A Zn atom (bonded to 4 O; 3.52 Å from the defect) at an O vacancy with one H 2.7 Å away (charge -1; as H on metal; the missing O was bonded to 4 Zn; the metals nearest to the vacant site are Zn at 1.6 Å, Zn at 1.7 Å, Zn at 1.7 Å, Zn at 2.8 Å and Zn at 3.1 Å) in amorphous In-Zn oxide (In:Zn = 1:5) was studied in DFT (r2SCAN) (remark: not checked against measurements; a learned potential made the glass; metals trap two of the electrons, and in HSE06 such forms are almost never as stable as charge +1; without the cell's charged background, about 0.2 eV higher per unit of positive charge; with the core hole its sign may differ), where its initial-state Zn 1s binding-energy shift (relative to its element's mean in the defect-free film) equals -0.08 eV and its initial-state Zn 1s binding-energy shift (relative to the same atom without the defect) equals -0.09 eV. An Au-on-Si substitution in 3C-carborundum (3C polytype, charge +1, spin 1, about C1 symmetry, nucleus: C with 3 Si at 1.86 to 1.90 Å and 1 Au at 2.10 Å, 3.46 Å from the atom with the most spin) was studied in PBEsol on HSE06 geometries (remark: the ground state is unsure), where its isotropic ¹³C hyperfine coupling a equals 7.40 MHz, its axial ¹³C hyperfine coupling b (A∥ = a + 2b) equals 9.15 MHz and its net spin on the atom (in its Voronoi cell) equals 0.223 electrons.